Formula	Space group	Theory	Result
cubic Nb3Ag	No. 221	PBEsol	atomic volume 17.3 Å³/atom
HfTiCN	P3m1	PET-OMAD-S (machine-learned potential)	lowest zone-center optical phonon frequency (negative if imaginary) 194.8 cm-1